First-principles data

Ge3Te4 (C2/m), (010) surface, 9.9 Å film by r²SCAN → mean distance to the nearest neighbour 2.692 Å, distance between the film's outermost nuclei 9.554 Å, shortest distance between two atoms 2.588 Å
TiWNiCu (P4mm), Fe atom occupying a Cu lattice site (FeCu), 1-in-8 replacement by r²SCAN → density of states within about 0.4 eV of the Fermi level 0.766 states/eV per atom, spin polarisation near the Fermi level 9.73 %, largest spin moment on one atom 1.929 μB
CoNi2Zn (I4/mmm) by HSE06 → density of states within about 0.2 eV of the Fermi level 0.369 states/eV per atom, spin polarisation near the Fermi level -35.63 %, largest spin moment on one atom 2.102 μB
BaSrO2 (P-6m2) by r²SCAN → lattice constant a 3.667 Å, lattice constant c 6.433 Å, density 5.696 g/cm³, mean distance to the nearest neighbour 2.637 Å, mean distance from Sr to its 6 nearest neighbours 2.614 Å
BaLa2Co (R-3m), (11-20) surface, 8.1 Å thin film by PBEsol → work function 2.67 eV
PH4I (P4/nmm), free-standing 2D crystal, layer count 2 by HSE06+D3 → cleavage energy 0.70 J/m²
φ-AgIn2 (I4/mcm), Li atom occupying an In lattice site (LiIn), 1-in-16 replacement by r²SCAN → mean distance from the doped site to its 15 nearest neighbours 3.320 Å, change in volume per atom -1.228 %
CaMg2CdTe2Se2 (I4/mmm) by LDA (remark: doubtful: the cell and its end members may not have kept one structure) → energy of mixing from CaMg2CdSe4 and CaMg2CdTe4 in the I4/mmm structure 29.90 meV/atom
W2MoGe2Si4 (I4mm), neutral W-on-Ge antisite (WGe) (next to 4 Mo, 5 Si and 1 W), supercell size: 36 atoms, reference: pure elements by PBEsol → formation energy 2.95 eV
Pd2B (Pnnm), (010) surface, 12.7 Å thin film by r2SCAN+SOC → density of states within about 0.2 eV of the Fermi level 0.295 states/eV per atom
Ag2AlGaSTe3 (P1) by PET-OMAD-S (machine-learned potential) → volume 27.4 Å³ per atom
SnHg3Mg4S6Te2 (I4mm) by PET-OMat-S (machine-learned potential) → bulk modulus 41 GPa
CaGa4 (I4/mmm) by BEEF-vdW → density of states within about 0.4 eV of the Fermi level 0.253 states/eV per atom
In6Ga (C2/m), neutral H at an interstitial site (H(i)), supercell size: 28 atoms, chemical potential limit: In-rich by MS-PBEl (remark: doubtful: it includes the strain energy of another functional's geometry) → formation energy 0.91 eV
Ti3MoIr2 (Cmmm), (100) surface, 6.5 Å thin film by PBEsol → density of states within about 0.2 eV of the Fermi level 0.884 states/eV per atom
Ti2W2C3 (R3m) by rev-vdW-DF2 → density of states within about 0.4 eV of the Fermi level 0.450 states/eV per atom
K2NiF4-type calcium orthosilicate, S atom occupying an O lattice site (SO) (next to 2 Si), 1-in-20 replacement by PBEsol → substitution energy 6.18 eV
CdAl4SbP3Se (Pm) by r²SCAN → hole mass (harmonic mean over directions) 0.332 m_e
TiIrP (P-62m) by r²SCAN → formation energy -1.08 eV per atom
Au3Ag8 (C2/m) by r2SCAN+SOC (remark: doubtful: it includes the strain energy of another functional's geometry) → formation energy -0.06 eV per atom
MnFe2Ni (P-6m2) by PET-OMat-S (machine-learned potential) → volume 10.5 Å³ per atom
Cu3Au-type PdCu3, Cr atom occupying a Pd lattice site (CrPd), 1-in-8 replacement by r²SCAN → density of states within about 0.4 eV of the Fermi level 0.361 states/eV per atom, spin polarisation near the Fermi level 5.56 %, net spin moment of the cell 4.629 μB, largest spin moment on one atom 3.632 μB
Pt2CuAl (P4/mmm) by WC → density of states within about 0.4 eV of the Fermi level 0.209 states/eV per atom
WCr2BiO8 (Cmmm), neutral Cr vacancy (VCr), periodic cell with 24 atoms by PBEsol → mean outward shift of the defect site's first shell of neighbours 0.299 Å, largest shift of a host atom 0.478 Å
W2SeTe3, free-standing 2D crystal by LDA → density of states within about 0.4 eV of the Fermi level 0.236 states/eV per atom
LiRuO3 (Pnma), (001) surface, 10.0 Å thin film by BEEF-vdW → density of states within about 0.2 eV of the Fermi level 0.500 states/eV per atom
Ni2InTe (Pbcm), (100) surface, 7.9 Å thin film by r²SCAN → work function 4.50 eV
LiSb3O4Cl2 (Amm2), (110) surface, 7.5 Å film by HSE06 → computed smallest direct gap 3.729 eV
Ga2GeO5 (Pnnm), V substituting for Ge, 1 in 4 by CAM-B3LYP (remark: doubtful) → computed widest gap near the Fermi level 6.404 eV
Pd3AuSn (C2/c) by r²SCAN → volume 16.4 Å³ per atom
ZrTaSeTe3 (P3m1), neutral Ta-on-Zr antisite (TaZr), supercell size: 24 atoms, reference: pure elements by r2SCAN+D3(BJ) → formation energy 2.11 eV
Bi2Ge3O9 (P63/m), B atom occupying a Ge lattice site (BGe), 1-in-6 replacement by PBEsol+U → net spin moment of the cell 0.998 μB, largest spin moment on one atom 0.371 μB